DFT results

r2SCAN+rVV10 predicts that Ce6PaS12 (R-3) has a density of states at the Fermi level with spin-orbit coupling of 1.05 per eV per atom.
DFT (r2SCAN) predicts that Sc3MgAu2 (Pmc2_1) has a density of states at the Fermi level with spin-orbit coupling of 0.64 per eV per atom.
r2SCAN+rVV10 gives La3TeS2 (P-3m1) a density of states at the Fermi level with spin-orbit coupling of 0.54 per eV per atom.
DFT (r2SCAN) predicts that CaAu4Ga4 (P4_2/nmc) has a density of states at the Fermi level with spin-orbit coupling of 0.35 per eV per atom.
r2SCAN+rVV10 gives K2MnU2S6 (C2/m) a density of states at the Fermi level with spin-orbit coupling of 0.21 per eV per atom.
DFT (r2SCAN) gives Ta4MnNi (I422) a density of states at the Fermi level with spin-orbit coupling of 0.79 per eV per atom and an E_coh (SOC) of 6.41 eV atom⁻¹.
DFT (r2SCAN) gives Hf2ZrCoCu2Al3 (Amm2) a density of states at the Fermi level with spin-orbit coupling of 0.64 per eV per atom and an E_coh (SOC) of 5.03 eV atom⁻¹.
r2SCAN+rVV10 predicts that KCuTeSe3 (P2_1/m) has a density of states at the Fermi level with spin-orbit coupling of 0.15 per eV per atom.
DFT (r2SCAN) predicts that Cs3KPb2F9 (P-3m1) has a density of states at the Fermi level with spin-orbit coupling of 0.19 per eV per atom.
DFT (r2SCAN) predicts that Er2Pt (Pnma) has a density of states at the Fermi level with spin-orbit coupling of 0.85 per eV per atom.
DFT (r2SCAN) gives Pd2AuO4 (I4_1/a) a density of states at the Fermi level with spin-orbit coupling of 0.18 per eV per atom.
r2SCAN+rVV10 predicts that Ba2AgHfSe5 (Cmc2_1) has a density of states at the Fermi level with spin-orbit coupling of 0.36 per eV per atom.
DFT (r2SCAN) predicts that Ba5AuIn4 (P4/mmm) has a density of states at the Fermi level with spin-orbit coupling of 0.68 per eV per atom.
DFT (r2SCAN) gives VPd2Au6 (C2/m) a density of states at the Fermi level with spin-orbit coupling of 0.41 per eV per atom.
DFT (r2SCAN) predicts that Hf3Au2Zn4 (C2/m) has a density of states at the Fermi level with spin-orbit coupling of 0.61 per eV per atom.
DFT (r2SCAN) gives Y2Ni3AgSn4 (P-4m2) a density of states at the Fermi level with spin-orbit coupling of 0.42 per eV per atom.